glassy Hf31.3Si2O66.7 | r2SCAN with HSE06's shift (remark: a learned potential made the glass) | computed Tauc gap 5.54 eV | refractive index at 633 nm 2.052
glassy Si22.7B12.8O64.5 | r2SCAN+rVV10 (remark: a learned potential made the glass) | density 2.083 g/cm³ | Young's modulus 44.2 GPa | mean coordination of the cations 3.63 | mean bond length 1.545 Å | formation energy -2.82 eV/atom
amorphous Sn69Zn31 oxide | r2SCAN+rVV10 (remark: a learned potential made the glass) | density 6.309 g/cm³ | Young's modulus 118 GPa | mean coordination of the cations 5.42 | mean bond length 2.048 Å | formation energy -1.71 eV/atom
glassy Zr16.5La16.1Al4O63.3 | r2SCAN+rVV10 (remark: a learned potential made the glass) | density 5.612 g/cm³ | Young's modulus 106 GPa | mean coordination of the cations 6.38 | mean bond length 2.285 Å | formation energy -3.67 eV/atom
glassy SiC1.225N0.275 (2.345 g/cm3) | r2SCAN+rVV10 (remark: a learned potential made the glass) | Young's modulus 180 GPa | mean bond length 1.824 Å | formation energy 0.232 eV/atom | pressure -5.7 GPa
amorphous Sb13Ge11Se76 | r2SCAN+rVV10 (remark: a learned potential made the glass) | density 4.545 g/cm³ | Young's modulus 14.7 GPa | mean coordination 2.38 | mean bond length 2.461 Å | formation energy -0.0916 eV/atom
glassy Si36.6O43.7N19.7 | a learned potential | density 2.573 g/cm³ | number density 77.36 atoms/nm³ | mean coordination of the cations 3.998
amorphous Si65Ba23Al12 oxide | r2SCAN with HSE06's shift (remark: a learned potential made the glass) | computed Tauc gap 6.31 eV | refractive index at 633 nm 1.579
glassy Si30.8La8.7O32.1N28.4 | r2SCAN+rVV10 (remark: a learned potential made the glass) | density 3.760 g/cm³ | Young's modulus 119 GPa | mean coordination of the cations 4.62 | mean bond length 1.979 Å | formation energy -2.21 eV/atom
glassy silver-germanium-selenium-sulfur (17 at.% Ag, 50 at.% Ge, 12 at.% Se and 21 at.% S) | r2SCAN+rVV10 (remark: a learned potential made the glass) | density 5.300 g/cm³ | Young's modulus 48.3 GPa | mean coordination 4.15 | mean bond length 2.563 Å | formation energy -0.00583 eV/atom
glassy Al26.1Si8.7Y4.6Hf2.1O41N17.6 | r2SCAN with HSE06's shift (remark: a learned potential made the glass) | computed Tauc gap 4.94 eV | refractive index at 633 nm 1.839
amorphous Ta78Zr12Hf10 oxide | r2SCAN with HSE06's shift (remark: a learned potential made the glass) | computed Tauc gap 4.75 eV | refractive index at 633 nm 2.120
glassy germanium-antimony-selenium (44 at.% Ge, 17 at.% Sb and 39 at.% Se) | r2SCAN with HSE06's shift (remark: a learned potential made the glass) | refractive index at 1550 nm 4.180
glassy SiN0.389 (2.583 g/cm3) | r2SCAN+rVV10 (remark: a learned potential made the glass) | Young's modulus 155 GPa | mean coordination 3.72 | mean bond length 2.082 Å | formation energy -0.317 eV/atom | pressure 0.51 GPa
amorphous Zr46Si34Hf20 oxide | DFT (r2SCAN) (remark: a learned potential made the glass) | static dielectric constant 13.8
glassy ITZO (Zn:In:Sn = 67:24:9) | DFT (r2SCAN) (remark: a learned potential made the glass) | static dielectric constant 16.0
glassy germanium-tellurium-selenium (12 at.% Ge, 44 at.% Te and 44 at.% Se) | r2SCAN with HSE06's shift (remark: a learned potential made the glass; this method failed a lab check: Tauc gap, between like materials) | computed Tauc gap 0.838 eV
glassy Si31Mg10.3O31.7N27 | r2SCAN+rVV10 (remark: a learned potential made the glass) | density 2.847 g/cm³ | Young's modulus 156 GPa | mean coordination of the cations 4.16 | mean bond length 1.799 Å | formation energy -2.05 eV/atom
glassy Hf18.2Y18.2O63.6 | DFT (r2SCAN) (remark: a learned potential made the glass) | static dielectric constant 20.9
glassy germanium-arsenic-selenium (17 at.% Ge, 22 at.% As and 61 at.% Se) | DFT (r2SCAN) (remark: a learned potential made the glass) | static dielectric constant 10.3
amorphous Ga28Sb27Te39Se6 | r2SCAN with HSE06's shift (remark: a learned potential made the glass) | refractive index at 1550 nm 4.274
amorphous Ti85Ge15 oxide | r2SCAN+rVV10 (remark: a learned potential made the glass) | density 3.925 g/cm³ | Young's modulus 105 GPa | mean coordination of the cations 5.43 | mean bond length 1.925 Å | formation energy -3.04 eV/atom
amorphous Ti50Zr50 oxide | r2SCAN with HSE06's shift (remark: a learned potential made the glass) | computed Tauc gap 4.26 eV | refractive index at 633 nm 2.304
glassy Hf22.5Al7.6Zr4.5O65.4 | r2SCAN with HSE06's shift (remark: a learned potential made the glass) | computed Tauc gap 5.47 eV | refractive index at 633 nm 2.021